Calculated properties

formula & space group & case & functional & remark & result \\
\hline
IrLu & P6_3/mmc & - & HSE & - & theoretical VBM–CBM gap 0.00 eV \\
MoWAl & I4mm & - & SOGGA & - & theoretical VBM–CBM gap 0.00 eV \\
AlB6N4P3 & R3m & biaxially strained by +1.5% in the (0001) plane & MACE-MPA-0 (machine-learned potential) & without LO-TO splitting & highest phonon wavenumber at q = 0 (without LO–TO splitting) 1062 cm-1 \\
NiSc2Mg2 & I4/mmm & - & r²SCAN & - & lowest ω_opt(Γ) (< 0 if imaginary) 119.1 cm-1 \\
ScAgCuIn & F-43m & +1% biaxial strain in the (001) plane & HSE & without LO-TO splitting & highest phonon wavenumber at q = 0 (without LO–TO splitting) 214 cm-1 \\
Ni3Ba2 & P-3m1 & - & RPA@r2SCAN & - & formation energy per atom 0.02 eV atom⁻¹ \\
Pb3ZnSTe3 & R3m & - & r²SCAN & without LO-TO splitting & highest phonon wavenumber at q = 0 (without LO–TO splitting) 193 cm-1 \\
NiRhWV & Pmmm & keeping the VWRhPt lattice & mBEEF & - & magnetization M 0.01 μ_B/atom \\
Zr2Co2NiIr & C2/m & - & SevenNet-0 (machine-learned potential) & - & formation energy per atom -0.47 eV atom⁻¹ \\
Be3ZnSeTe3 & Pm & +2% biaxial strain in the (100) plane, other dimensions held & PET-OMAD-S (machine-learned potential) & without LO-TO splitting & highest phonon wavenumber at q = 0 (without LO–TO splitting) 501 cm-1 \\
Bi2SnZn & I-42d & - & HISS & - & second-order elastic constant C44 30.24 GPa; νH 0.272; longitudinal wave speed cL in a polycrystal 3.164 km/s; polycrystalline transverse sound velocity 1.770 km/s; Debye temperature ΘD from the average sound velocity 180.9 K \\
Lu2Ga2SiGe3O14 & C2/m & - & r2SCAN+D3(BJ) & - & hole effective mass (harmonic mean over directions) 1.562 mₑ; highest phonon frequency at q = 0 for the cell used in the calculation 901.5 cm-1 \\
Al4CdAs4Se & R3m & - & PET-OMat-S (machine-learned potential) & without LO-TO splitting & highest phonon wavenumber at q = 0 (without LO–TO splitting) 378 cm-1 \\
GaAl5PAs5 & P3m1 & +2.4% biaxial strain in the (0001) plane, other dimensions held & DD-r2SCANH & - & theoretical direct band gap 2.011 eV \\
ordered PtS0.5Se0.5 & P-4m2 & - & PET-OMAD-S (machine-learned potential) & - & Hill shear modulus 23.53 GPa; aggregate Young's modulus Y (VRH) 66.09 GPa; second-order elastic constant C11 160.5 GPa; second-order elastic constant C12 49.47 GPa; second-order elastic constant C13 110.1 GPa; second-order elastic constant C33 262.8 GPa \\
Al3Pd6NbTa2 & Cmmm & - & SCAN & doubtful: it includes the strain energy of another functional's geometry & formation energy per atom -0.70 eV atom⁻¹ \\